First-principles data

Compound; Space group; Case; Theory; Remark; Result
La3O4At; No. 123; -; PET-MAD-S 1.6 (machine-learned potential); -; lowest optical phonon at the zone centre (negative if imaginary) 40.33 cm⁻¹
Mn2HgCd3Te6; No. 156; -; DFT (PBEsol); not the ground state; lowest optical phonon at the zone centre (negative if imaginary) 16.46 cm⁻¹
Zn3N2; No. 12; -; hybrid DFT (HSE06); -; lowest optical phonon at the zone centre (negative if imaginary) 16.28 cm⁻¹
Al3RhS6; No. 148; +1.6% [0001] uniaxial strain; DFT (r2SCAN); -; "lowest optical phonon at the zone centre (negative if imaginary) 154.8 cm⁻¹; mean electronic relative permittivity 9.621; long-wavelength refractive index (mean over directions) 3.102"
B2S3; No. 36; ε = +1% along [100], all other strain components zero; DFT (PBEsol); -; "lowest optical phonon at the zone centre (negative if imaginary) 153.2 cm⁻¹; mean electronic relative permittivity 7.486; long-wavelength refractive index (mean over directions) 2.736"
Pd5AuCu2; I4/mmm; -; MACE-MPA-0 (machine-learned potential); -; lowest optical phonon at the zone centre (negative if imaginary) 55.38 cm⁻¹
Al4CN2O; No. 121; pressurized to 6 GPa; DFT (PBEsol); -; "lowest optical phonon at the zone centre (negative if imaginary) 300.4 cm⁻¹; mean lattice thermal conductivity at 300 K 115.1 W/(m K); lattice thermal conductivity across the c axis at 300 K 116.4 W/(m K); lattice thermal conductivity along the c axis at 300 K 112.5 W/(m K); mean lattice thermal conductivity at 300 K with a single isotope of each element 115.3 W/(m K)"
cubic Al3Ti; -; -; DFT (LDA); -; lowest optical phonon at the zone centre (negative if imaginary) 266.9 cm⁻¹
Al3N2Sb; No. 119; -; hybrid DFT (HSE06); -; lowest optical phonon at the zone centre (negative if imaginary) -95.10 cm⁻¹
NiIrZrLi; No. 216; -; SevenNet-l3i5 (machine-learned potential); -; lowest optical phonon at the zone centre (negative if imaginary) 103.7 cm⁻¹
Cd2Pb2S3Se; No. 166; -; PET-MAD-S 1.6 (machine-learned potential); -; lowest optical phonon at the zone centre (negative if imaginary) 43.32 cm⁻¹
SnAg5; No. 189; +2% equibiaxial strain in (0001), other strain components zero; DFT (r2SCAN); -; lowest optical phonon at the zone centre (negative if imaginary) 59.77 cm⁻¹